Ti6CN (space group P-31c)
functional: r²SCAN
high-frequency edge of the phonon DOS: 607 cm^-1
⟨ωph⟩: 305 cm^-1
first-moment Debye temperature: 585 K
largest phonon DOS gap: 156 cm^-1
zero-point energy (ZPE): 56.7 meV per atom
specific heat capacity at constant volume cV (T = 298 K): 0.521 J/(g K)

GeAsSe (space group C2/m)
functional: r²SCAN+rVV10
high-frequency edge of the phonon DOS: 315 cm^-1
⟨ωph⟩: 165 cm^-1
first-moment Debye temperature: 316 K
largest phonon DOS gap: 28 cm^-1
zero-point energy (ZPE): 30.7 meV per atom
specific heat capacity at constant volume cV (T = 298 K): 0.310 J/(g K)

CsHoCoSe3 (space group Cmcm)
functional: r²SCAN+rVV10
high-frequency edge of the phonon DOS: 255 cm^-1
frequency of the highest longitudinal optical (LO) mode at the Γ point: 255 cm^-1
⟨ωph⟩: 126 cm^-1
first-moment Debye temperature: 241 K
largest phonon DOS gap: 0 cm^-1
zero-point energy (ZPE): 23.4 meV per atom

Cu7Ag (space group Fm-3m)
functional: r²SCAN
high-frequency edge of the phonon DOS: 265 cm^-1
⟨ωph⟩: 157 cm^-1
first-moment Debye temperature: 302 K
largest phonon DOS gap: 0 cm^-1
zero-point energy (ZPE): 29.3 meV per atom
specific heat capacity at constant volume cV (T = 298 K): 0.343 J/(g K)

CrTi6O12 (space group P-1)
functional: r²SCAN+U
high-frequency edge of the phonon DOS: 745 cm^-1
frequency of the highest longitudinal optical (LO) mode at the Γ point: 741 cm^-1
⟨ωph⟩: 393 cm^-1
first-moment Debye temperature: 754 K
largest phonon DOS gap: 0 cm^-1
zero-point energy (ZPE): 73.1 meV per atom

BaSrVS4 (space group P21/m)
functional: r²SCAN+rVV10
remark: may be too low, without LO-TO splitting
high-frequency edge of the phonon DOS: 488 cm^-1

CaAg2F8 (space group P4/mcc)
functional: r²SCAN
high-frequency edge of the phonon DOS: 635 cm^-1
⟨ωph⟩: 269 cm^-1
first-moment Debye temperature: 516 K
largest phonon DOS gap: 135 cm^-1
zero-point energy (ZPE): 50.0 meV per atom
specific heat capacity at constant volume cV (T = 298 K): 0.567 J/(g K)

Sr3TiGe2O9 (space group P-3m1)
functional: r²SCAN
high-frequency edge of the phonon DOS: 826 cm^-1
⟨ωph⟩: 338 cm^-1
first-moment Debye temperature: 648 K
largest phonon DOS gap: 123 cm^-1
zero-point energy (ZPE): 62.8 meV per atom
specific heat capacity at constant volume cV (T = 298 K): 0.491 J/(g K)

BaInIrO6 (space group P312)
functional: r²SCAN
remark: has imaginary modes; may be too low, without LO-TO splitting
high-frequency edge of the phonon DOS: 723 cm^-1

TlSbF4 (space group P21/c)
functional: r²SCAN
high-frequency edge of the phonon DOS: 556 cm^-1
frequency of the highest longitudinal optical (LO) mode at the Γ point: 556 cm^-1
⟨ωph⟩: 194 cm^-1
first-moment Debye temperature: 372 K
largest phonon DOS gap: 19 cm^-1
zero-point energy (ZPE): 36.1 meV per atom

YCu3V4O12 (space group C2/m)
functional: r²SCAN+U
remark: may be too low, without LO-TO splitting
high-frequency edge of the phonon DOS: 666 cm^-1

spinel ZnGa2O4 (space group Fd-3m)
functional: r²SCAN
high-frequency edge of the phonon DOS: 709 cm^-1
⟨ωph⟩: 372 cm^-1
first-moment Debye temperature: 714 K
largest phonon DOS gap: 16 cm^-1
zero-point energy (ZPE): 69.2 meV per atom
specific heat capacity at constant volume cV (T = 298 K): 0.489 J/(g K)